Task: estimate the r2SCAN meta-GGA result for a neutral Ni-on-B antisite in YNi3AlB (P6/mmm) (36-atom cell).
Answer: average outward displacement of the defect's nearest neighbors 0.211 Å and maximum atomic displacement in the host lattice 0.253 Å

Task: estimate the HSE06+D3(BJ) result for Ti2Mo2S5Se3 (P3m1).
Answer: N(E) within ~0.4 eV of E_F 0.112 states/eV per atom

Task: estimate the r2SCAN meta-GGA result for Mo substituting for Ti (site 2 of 2) in La4Ti3O12 (R-3) (1 in 6) (remark: doubtful: differences from other cells or methods may come from unequal k-meshes, smearings or other settings).
Answer: highest spin moment of any atom 1.049 μ_B

Task: estimate the HSE06 hybrid DFT result for the (101) surface of HfMnAu4 (P4/mmm) (9.6 Å film) (remark: doubtful: it includes the strain energy of another functional's geometry).
Answer: γ_surf 1.6 J/m²

Task: estimate the PBEsol+D3 result for Zn substituting for In in KInO2 (R-3m) (1 in 7).
Answer: calculated maximum gap around the Fermi energy 2.157 eV and calculated HOMO-LUMO gap 0.000 eV

Q: What does PET-OMat-S (machine-learned potential) give for La2Zn7Ag (Amm2)?
A: The arithmetic mean of the Voigt and Reuss shear moduli is 13.96 GPa, the Hill Young's modulus E_H is 39.06 GPa, the ω_max(Γ) of the simulation cell is 207.7 cm^-1, the Voigt-Reuss-Hill Poisson ratio ν_VRH is 0.399, the longitudinal sound velocity v_l (polycrystalline) is 3.481 km s⁻¹ and the transverse acoustic velocity v_T in polycrystalline form is 1.425 km s⁻¹.

Task: estimate the DFT (PBEsol) result for the (110) surface of BiPd5Mg4 (P4/mmm, #123) (film 9.1 angstroms in thickness) (remark: doubtful).
Answer: N(E) within ~0.2 eV of E_F 0.440 states/eV per atom

Measurements on Y2O3 (Ia-3) find a formation enthalpy of -1907 kJ/mol, or -3.953 eV/atom (298 K).
Q: What does DFT (PBEsol) give for yttrium oxide (Y2O3) (R-3c, #167)?
A: The enthalpy of formation is -3.6 eV atom⁻¹.

Q: What does WC give for the (100) surface of MgHgTe2 (Pmn21) (9.2 Å film)?
A: The calculated smallest direct gap is 1.626 eV.

Q: What does v2-sregTM give for Ir2LaB2C (I4/mmm, #139)?
A: The N(E) within ~0.2 eV of E_F is 0.400 states/eV per atom.

Q: What does r2SCAN meta-GGA give for the (001) surface of Zr4TiC5 (I4/mmm) (11.5 Å film)?
A: The mean nearest-neighbor separation is 2.262 Å, the height difference between the highest and lowest nuclei in the film is 9.209 Å and the minimum interatomic distance is 2.225 Å.

Q: What does DFT (PBEsol) give for MoW3 (I4/mmm, #139)?
A: The calculated band gap is 0.0 eV.

Task: estimate the PBEsol+DMFT result for vanadium-site Ti in AlV4Se8 (F-43m, #216) (1 out of 8).
Answer: long-time d-shell moment in the paramagnet (maximum over sites) 1.824 μ_B and max. d-shell μ_inst 2.389 μ_B

Q: What does HSE06 hybrid DFT give for NpOSe (P4/nmm)?
A: The net magnetization is 1.0 Bohr magnetons per atom.

Q: What does r2SCAN+D3(BJ) give for InGaSb2Se2Te4 (Pm)?
A: The volume per atom is 30 Å³ per atom.

Task: estimate the PET-OMat-S (machine-learned potential) result for a neutral S vacancy (next to 1 Ta and 2 W) in a sheet of Ta2W2MoS10 (30-atom cell, from the pure elements).
Answer: formation energy E_f 3.2 eV

Q: What does HSE06 hybrid DFT give for Ca-site Sr in Al4MgCa (F-43m, #216) (1 out of 8) (remark: doubtful)?
A: The N(E) within ~0.4 eV of E_F is 0.454 states/eV per atom.

Q: What does r2SCAN+SOC give for Sn7Nb10 (P-31m, #162)?
A: The N(E) within ~0.4 eV of E_F is 0.601 states/eV per atom.

Q: What does r2SCANh give for a neutral vacancy on the Sb sublattice (site 1 of 2) in Al3As2Sb (Pm, #6) (periodic cell with 48 atoms) (remark: doubtful)?
A: The calculated maximum gap around the Fermi energy is 0.810 eV.

Task: estimate the PBEsol+DMFT result for CoMn2Si (Pmmm, #47).
Answer: long-time d-shell moment in the paramagnet (maximum over sites) 2.806 μ_B and max. d-shell μ_inst 3.133 μ_B

Task: estimate the LDA+U result for an ultrathin sheet of UNI.
Answer: highest spin moment of any atom 1.579 μ_B

Task: estimate the HSE06 hybrid DFT result for neutral antisite S on the Pd sublattice in PdGeS (Pca21, #29) (periodic cell with 24 atoms).
Answer: calculated maximum gap around the Fermi energy 0.542 eV and calculated HOMO-LUMO gap 0.542 eV

Task: estimate the MACE-MPA-0 (machine-learned potential) result for P-site S in FeMnBaP2 (I-4m2, #119) (1 out of 10).
Answer: energy of substitution 0.0 eV

Q: What does OFR2 give for Mn substituting for Ag in LaAgO (P4/nmm) (1 in 8) (remark: doubtful: the moment doesn't fit the electron count, so bands are partly filled on this k-mesh)?
A: The cell spin magnetic moment is 4.444 μ_B and the highest spin moment of any atom is 4.158 μ_B.